Calculated properties

Crystal & Space group & Method & Ionisation energy of a hydrogen-like donor [meV] & Donor Bohr radius [angstrom] & Static permittivity ε_s in the screened Coulomb potential of a point charge \\
\hline
Sr₃Ga₂P₄ & C2/c & r2SCAN+rVV10 & 26.7 & 16.7 & 16.0 \\